Simulation summary

amorphous form of InGaZnO$_4$, O atom (bonded to 2 In and 1 Zn; to 2 In and 2 Zn without the defect; 3.07 Å from the defect) at an O vacancy (charge 0; the missing O was bonded to 1 In, 1 Ga and 2 Zn; nearest metals Ga at 1.7 Å, Zn at 1.8 Å, Zn at 2.3 Å, In at 2.4 Å and Zn at 3.2 Å) | DFT (r2SCAN) (remark: such values missed their lab check; a learned potential made the glass) | ¹⁷O quadrupole coupling constant (C_Q): 4.81 MHz | quadrupole asymmetry parameter η: 0.15